Computed values

[DFT-PBEsol] PtRhGe (space group F-43m): elastic constant C44 = 52.87 GPa, Poisson's ratio (Hill average) = 0.353, longitudinal speed of sound in a polycrystal = 4.804 km/s, transverse speed of sound in a polycrystal = 2.290 km/s, elastic Debye temperature = 306.4 K
[SevenNet-l3i5 (machine-learned potential)] Sc2CAs (space group P6_3/mmc): elastic constant C44 = 81.43 GPa, Poisson's ratio (Hill average) = 0.268, longitudinal speed of sound in a polycrystal = 6.670 km/s, transverse speed of sound in a polycrystal = 3.753 km/s, elastic Debye temperature = 490.1 K